Simulation summary

When HgBe2Se3 (space group C2221) is calculated with an optimally tuned hybrid (PBE-based), the tuned short-range Hartree–Fock exchange fraction is 33.2 % and the spread of the Wannier function used for tuning is 2.57 Å². When monoclinic KNdCuWO$_{6}$ (space group P2$_{1}$) is calculated with HSE, the volume per atom is 13.4 Å³ per atom. We ran r2SCAN+rVV10 on a neutral Zr vacancy in Zr15Ag2Hg2Sb (space group P42/m) and found that its M$_{tot}$(with vacancy) − M$_{tot}$(pristine) is 0.00 μ_B. We ran r²SCAN on cubic Pd$_{3}$Hg$_{7}$ (space group Im-3m) and found that its formation energy from the elements is -0.09 eV per atom. When orthorhombic BeCoRhO$_{4}$ (space group Pnma) is calculated with r2SCAN+U, the formation energy from the elements is -1.62 eV per atom. When monoclinic MgAl$_{3}$SnN$_{5}$(100) surface (space group P2$_{1}$) is calculated with r²SCAN, the surface energy σ is 1.97 J m-2. When Zr3Ti6SbO20 (space group P2) is calculated with r²SCAN, the net magnetization is 0.00 μB per atom. We ran r²SCAN on the (001) surface of Sc4P3 (space group I4/mmm) and found that its surface energy σ is 0.91 J m-2. We ran r²SCAN on tetragonal NiRuGa$_{2}$ (space group P4/mmm) and found that its net magnetization is 0.00 μB per atom. We ran r²SCAN on the (001) surface of VRh4Cu3 (space group C2/m) and found that its surface energy σ is 1.70 J m-2. When monoclinic ZnTiN$_{2}$ (zinc titanium nitride) (space group Cm) is calculated with r2SCAN+rVV10, the formation energy from the elements is -1.07 eV per atom. We ran r²SCAN on Hf3RhB4 (space group Pmmm) (element: Rh) and found that its E$_{surf}$ for the lowest-energy termination of the most easily formed face is 2.43 J m-2, its work function Φ for the most stable facet and termination is 3.53 eV and its top-view Rh coverage of the most stable facet is 0.00 %. When cubic TiVW$_{2}$(111) surface (space group Fm-3m) is calculated with r²SCAN, the surface energy σ is 2.82 J m-2. We ran r²SCAN on Lu3AlO6 (space group R-3) and found that its net magnetization is 0.00 μB per atom. We ran r2SCAN+rVV10 on tetragonal BaScSn (space group P4/nmm) and found that its surface energy weighted by Wulff facet area fractions is 0.59 J m-2, its area fraction of the dominant facet family in the Wulff shape is 48 %, its flatness of the Wulff construction is 2.2, its elongation of the equilibrium crystal habit is 1, its degree of sphericity of the equilibrium crystal habit is 0.83 and its nanoparticle formation energy (size 5 nm) is -0.538 eV per atom. When AlCl3 (space group C2/m) (ISPIN = 1) is calculated with r²SCAN, the density is 2.37 g/cc and the cohesive energy E$_{c}$ is 3.65 eV per atom. When AlCl3 (C2/m) is measured, the density is 2.44 g/cm³ (given as relative density) and the cohesive energy is 3.59 eV per atom (heats of formation). When AgBe4Au7O16 (space group #12) is calculated with r2SCAN+rVV10, the formation energy from the elements is -0.98 eV per atom. We ran r²SCAN on tetragonal SrMo$_{2}$Si$_{2}$C (space group P4/mmm) and found that its density is 5.81 g/cc, its energy above the lowest-energy combination of other phases is 71 meV atom⁻¹, its cohesive energy E$_{c}$ is 5.31 eV per atom and its density of states at the Fermi level is 0.41 per eV per atom. We ran r²SCAN on tetragonal Co$_{15}$Ni$_{2}$Sn (space group P4/mmm) and found that its formation energy from the elements is 0.01 eV per atom. We ran r2SCAN+U on tetragonal ZnV$_{7}$O$_{16}$ (space group P-4) and found that its volume per atom is 13.6 Å³ per atom. We ran r²SCAN on pyrochlore cadmium pyrotantalate(110) surface and found that its surface energy σ is 1.57 J m-2. When rhombohedral KYS$_{2}$(10-14) surface (space group R-3m) is calculated with r2SCAN+rVV10, the surface energy σ is 0.55 J m-2. When rhombohedral KMn$_{15}$S$_{15}$Cl (space group R3m) is calculated with HSE, the theoretical E$_{gap}$ is 2.71 eV. We ran r²SCAN on cubic Ca$_{3}$Ir$_{4}$Ge$_{13}$ (space group Pm-3n) and found that its density is 8.24 g/cc, its energy above the lowest-energy combination of other phases is 35 meV atom⁻¹, its cohesive energy E$_{c}$ is 4.68 eV per atom and its density of states at the Fermi level is 0.35 per eV per atom. When orthorhombic Zr$_{2}$O$_{3}$Te (space group Pca2$_{1}$) is calculated with r2SCAN+rVV10, the volume per atom is 15.7 Å³ per atom. We ran r²SCAN on rhombohedral Ti$_{7}$C$_{6}$ (space group R-3) and found that its density is 4.74 g/cc, its energy above the lowest-energy combination of other phases is -10 meV atom⁻¹, its cohesive energy E$_{c}$ is 7.02 eV per atom and its density of states at the Fermi level is 0.20 per eV per atom. We ran r²SCAN on tetragonal RbNi$_{12}$CuZn$_{9}$Sb$_{2}$ (space group P4/mmm) and found that its formation energy from the elements is -0.23 eV per atom. When hexagonal CsNb$_{3}$SnSb$_{4}$ (space group P6/mmm) is calculated with r2SCAN+rVV10, the density is 6.36 g/cc, the cohesive energy E$_{c}$ is 4.35 eV per atom and the density of states at the Fermi level is 0.26 per eV per atom. When the (001) surface of Hf10CuC8S4 (space group P2/m) (slab: large) is calculated with the study of adsorption in BEEF-vdW (on RPBE's structures), the BEEF-vdW ensemble uncertainty in the F adsorption energy is 0.23 eV. We ran r2SCAN+rVV10 on Li4Sn (space group P213) and found that its volume per atom is 18.8 Å³ per atom. When hexagonal Zr$_{2}$Mo$_{2}$C$_{3}$As (space group P6$_{3}$/mmc) is calculated with GGA-PBEsol, the shear elastic modulus is 152 GPa and the Young's modulus of elasticity is 377 GPa. When trigonal Ba$_{5}$Si$_{4}$O$_{8}$Cl$_{10}$ (space group P-3m1) is calculated with r²SCAN, the bulk elastic modulus is 27 GPa.